- Cu2SCl (P-3m1), (0001) surface: r2SCAN WF 6.0 eV
- rhombohedral Li₂B (R3m, no. 160), (0001) slab: r2SCAN+rVV10 γ_surf 0.4 J/m^2
- hexagonal magnesium selenide (P6₃/mmc, no. 194): HSE06 with spin-orbit coupling where it matters, at 300 K electron density-of-states effective mass (HSE06) 0.99 m₀
- rhombohedral Ag₄Sn₃ (R3̄m, no. 166): PBEsol heat of formation 0.1 eV atom⁻¹
- CsBaTaWO6 (F-43m): r2SCAN mass per unit volume 8.95 g/cc, energy relative to competing phases 211 meV atom⁻¹, cohesive energy 6.18 eV atom⁻¹, total density of states (TDOS) at E_F 0.19 per eV per atom
- cubic Laves phase UMn₂: r2SCAN photon-energy span of the hyperbolic band 0.00 eV, C*_ab 3, CIELAB lightness 82, CIELAB a* 2, b* 2, minimum principal-axis plasma energy ħω_p,min 3.04 eV
- monoclinic Na₃Li₂SbO₅ (C2/m, no. 12): r2SCAN, averaged at 300 K, over all directions mean hole effective mass m_h* 5.58 m₀
- orthorhombic BiAlTe (Pnma, no. 62), temperature: 600, bands: hse06, carriers: electrons, doping: 19: strained cells' stresses (r2SCAN) longitudinal elastic modulus (AMSET input) 44 GPa
- orthorhombic silicon ditelluride (Pna2₁, no. 33): r2SCAN shear modulus μ 12 GPa, E-modulus 29 GPa
- rhombohedral potassium niobium oxide (R3m, no. 160): r2SCAN high-frequency dielectric constant 4.87, frequency of the lowest-lying optic mode at the zone centre 185 1/cm, top of the phonon spectrum at Γ with the LO–TO correction applied 819 1/cm, average polar-mode frequency ⟨ω⟩ 247 1/cm; vs experiment: KNbO3 (Amm2): electronic permittivity = 4.69
- monoclinic Zn₂Si₅O₁₂ (P2₁, no. 4): HSE06 calculated E_g (direct) 5.81 eV
- triclinic (C₂H₆)(CH₄)(HCl)₂(PClF₂) (P1, no. 1), (111) slab: r2SCAN+rVV10 (remark: perhaps lowered by a distortion) γ_surf 0.1 J/m^2
- tetragonal YAlN₂ (I4̄2d, no. 122): HSE06 calculated E_g (direct) 4.13 eV
- orthorhombic Cs₂SrO₂ (Ibam, no. 72): r2SCAN net spin moment 0.0 Bohr magnetons per atom
- CuAlGeSiAs4 (I-4): HSE06 net spin moment 0.0 Bohr magnetons per atom
- orthorhombic RbAg₂Au₃ (Cmmm, no. 65): r2SCAN ρ_el-ph (T = 300 K, lowest-resistivity direction) 6.67 micro-ohm cm, ρ_max/ρ_min over crystal directions 3.58, r2SCAN electron-phonon resistivity at 77 K in the Ziman approximation 2.68 micro-ohm cm, phonon-limited temperature coefficient of resistivity α (r2SCAN, 300 K) 0.339 % per K, electron transport lifetime τ_tr at 300 K (Drude model, r2SCAN) 14.8 fs, r2SCAN plasma frequency 5.30 eV